DFT results

Within r²SCAN+SOC, neutral Cu_Nb in NbCuAl (I4mm) (27 atoms/cell) is found to have a near-Fermi-level density of states (DOS, window half-width ≈ 0.4 eV) of 0.406 states/eV per atom.

Within DFT-LDA, Sn3Te (110) (P4/mmm) (film 6.1 angstroms in thickness) (remark: doubtful: it includes the strain energy of another functional's geometry) is found to have a surface energy per unit area of 0.39 J m⁻².

Pt12SnPb3 (Im-3m) was studied in GGA-PBEsol, where its enthalpy of formation equals -0.16 eV per atom.

Within r²SCAN+SOC, a neutral H interstitial in IrRh4Al5 (P4/mmm) (40-atom cell) is found to have a near-Fermi-level density of states (DOS, window half-width ≈ 0.4 eV) of 0.328 states/eV per atom.

TaCo4Al3 (100) (I4/mmm) (film 6.1 angstroms in thickness) was studied in HSE06 hybrid DFT (remark: doubtful), where its E_vac − EF equals 4.62 eV.

BaFeP (100) (P4/nmm) (film 11.4 angstroms in thickness) was studied in HSE06 hybrid DFT, where its theoretical E_gap equals 0.00 eV.

Within r2SCAN meta-GGA, YGe2NbO6 (Amm2) is found to have an enthalpy of formation of -2.37 eV per atom.

Ti_Sc (next to 4 Ni, 1 Pd and 3 Zn) in Sc4PdNi2Zn (R-3m) (site fraction 1/16) was studied in PET-OMat-S (machine-learned potential), where its energy of substitution equals 0.41 eV.

A neutral C interstitial in YbRhIn5 (P4/mmm) (28-atom cell) was studied in r2SCAN meta-GGA (remark: doubtful: the average over energy may be far from the value at the Fermi level itself, and can even change the other way), where its near-Fermi-level density of states (DOS, window half-width ≈ 0.4 eV) equals 1.016 states/eV per atom.

calcium carbonate-IIIb (100) (P-1) (film 8.7 angstroms in thickness) was studied in DFT-LDA, where its ionization potential equals 5.91 eV.

Within HSE06 hybrid DFT, the (100) surface of MnAl3 (P42/mnm) (6.2 Å film) is found to have a theoretical E_gap of 0.00 eV. Measurements on bulk MnAl3 (phase not stated) find a band gap of 0 eV (metallic, no gap).

MgLaAu2Zn2 (P-3m1) was studied in AM05, where its near-Fermi-level density of states (DOS, window half-width ≈ 0.2 eV) equals 0.591 states/eV per atom.

Within HSE06 hybrid DFT, N substituting for P (site 3 of 3) in Ga7AlP3As5 (Cm) (1 in 6) (remark: doubtful: it includes the strain energy of another functional's geometry) is found to have an energy of substitution of 1.18 eV.

Within GGA-PBEsol, Sr8Sn6SiGe (Fmm2) is found to have a near-Fermi-level density of states (DOS, window half-width ≈ 0.4 eV) of 0.473 states/eV per atom and a mixing enthalpy with respect to Pmm2 Sr4Sn3Si and Pmm2 Sr4Sn3Ge of -0.113 meV/atom.

Within PET-MAD-S 1.6 (machine-learned potential), cesium hexafluorotitanate (Fm-3m) is found to have an enthalpy of formation of -3.58 eV per atom.

Within WC, RbBeCl3 (010) (Cmc21) (film 20.6 angstroms in thickness) is found to have an ionization potential of 6.70 eV.

Within GGA-PBEsol, Ba2Sr2Ir2O9 (P-3m1) is found to have a near-Fermi-level density of states (DOS, window half-width ≈ 0.4 eV) of 0.480 states/eV per atom, a spin polarization P close to the Fermi level of -9.41 % and a largest local magnetic moment (spin contribution) of 1.060 Bohr magnetons.

Within r²SCANh, two-layer pseudowollastonite (calcium metasilicate) (C2/c) is found to have a theoretical widest gap in the density of states around EF of 6.298 eV and a theoretical energy gap between occupied and unoccupied states of 6.298 eV.

Within optPBE-vdW, Nb_Ti in Sr3Ti2AlO9 (P-3m1) (site fraction 1/6) is found to have a near-Fermi-level density of states (DOS, window half-width ≈ 0.4 eV) of 0.333 states/eV per atom.

Within r2SCAN meta-GGA, F_S (next to 3 Mg and 1 Zn) in ordered Mg0.4Zn0.6S (Imm2) (site fraction 1/15) is found to have a cell length a of 3.842 angstrom, a b lattice parameter of 19.53 angstrom, a lattice parameter c of 5.439 angstrom, an average nearest-neighbor distance at the 4-coordinate dopant site of 2.324 angstrom and a volumetric strain based on volume per atom of -1.761 %.

BaAlSiF (P4/nmm) was studied in SevenNet-l3i5 (machine-learned potential), where its enthalpy of formation equals -1.66 eV per atom.

Within optB88-vdW, Nb3Ru (010) (Immm) (film 9.0 angstroms in thickness) (remark: doubtful: it includes the strain energy of another functional's geometry) is found to have a surface energy per unit area of 2.42 J m⁻².

NbNi3 (10-10) (P63/mmc) (film 8.8 angstroms in thickness) was studied in MS-PBEl (remark: doubtful: it includes the strain energy of another functional's geometry), where its surface energy per unit area equals 2.39 J m⁻².

Within PBEsol+D3(BJ), Cs3F2Cl (P-3m1) is found to have a theoretical E_gap of 4.79 eV.

Cu_Al in alpha2-trititanium aluminide (site fraction 1/12) was studied in r²SCAN+rVV10 (remark: doubtful: the cells may be in different spin or electronic states, so their differences needn't come from the stated change), where its energy of substitution equals 1.36 eV.

Within HSE06 hybrid DFT, Cu2ZnO3 (100) (Pmmn) (film 3.9 angstroms in thickness) is found to have a theoretical E_gap of 0.97 eV.

The (010) surface of In2Al3PAs4 (Cm) (8.2 Å film) was studied in GGA-PBEsol, where its surface energy per unit area equals 0.71 J m⁻².

Within HSE06 hybrid DFT, a (001) film of CuBiO3 (about 13 Å thick (on the ordered crystal's own axes), with P for the outermost Bi) is found to have an electron affinity χ of 6.50 eV.

Within GGA-PBEsol, Pd3PtAu2Zn2 (I4mm) is found to have a near-Fermi-level density of states (DOS, window half-width ≈ 0.4 eV) of 0.333 states/eV per atom and a mixing enthalpy with respect to P4/mmm Pd2AuZn and P4/mmm Pt2AuZn of -2.516 meV/atom.

Within r²SCAN+D3(BJ), an isolated sheet of PtSSe (R-3m) (1-layer slab) is found to have an enthalpy of formation of -0.36 eV per atom.

Within r2SCAN meta-GGA, neutral B_i in YScRuAg (P4mm) (32 atoms/cell) is found to have a near-Fermi-level density of states (DOS, window half-width ≈ 0.4 eV) of 0.553 states/eV per atom.

A neutral Sn interstitial in SnGe4O9 (C2) (28-atom cell, from the pure elements) was studied in PET-OMat-S (machine-learned potential), where its E_f equals 0.87 eV.